Simulation summary

Hg8Mg2SeS9 [C2, #5] by r2SCAN+rVV10 -> bulk modulus K 34 GPa